Computed values

Nb substituting for Ta in TaWCN in Pmm2 (25% Nb) was studied in r²SCAN, where its lattice constant a equals 2.859 Å, its lattice constant b equals 2.944 Å, its lattice constant c equals 5.088 Å, its mean distance from the doped site to its 6 nearest neighbours equals 2.244 Å and its change in volume per atom equals 0.031 %. Mo$_{6}$IrCu intermetallic in P4/mmm was studied in PBE, where its lattice constant a equals 3.933 Å and its lattice constant c equals 7.795 Å. α-quartz BeF2 in P3121 was studied in r²SCAN (remark: doubtful: two programs disagree under PBEsol), where its lattice constant a equals 4.669 Å. In experiments on it, a = 4.739, c = 5.179 Å (trigonal, α-quartz type). the titanium palladium platinum germanide Ti$_{4}$PdPt$_{3}$Ge$_{4}$ in P$\bar{4}$3m was studied in r²SCAN, where its lattice constant a equals 5.943 Å. The In$_\text{Hf}$ defect in tin hafnium germanide SnHfGe$_{2}$ in R3m (1 out of 7) was studied in PBE, where its lattice constant a equals 4.309 Å, its lattice constant c equals 22.00 Å, its mean distance from the doped site to its 4 nearest neighbours equals 2.720 Å and its change in volume per atom equals -0.056 %. Within PBEsol, the Li$_\text{Cd}$ defect in MgCdSSe in P3m1 (1 out of 9) is found to have a lattice constant a of 4.154 Å, a lattice constant c of 6.723 Å, a mean distance from the doped site to its 4 nearest neighbours of 2.479 Å and a change in volume per atom of -0.907 %. Within PBEsol, Fe$_{3}$CoNi$_{2}$ intermetallic in P4/mmm is found to have a lattice constant a of 2.476 Å and a lattice constant c of 10.54 Å. Y2ScInN4 in Pmmm was studied in PBE, where its lattice constant a equals 3.390 Å, its lattice constant b equals 4.755 Å and its lattice constant c equals 6.759 Å.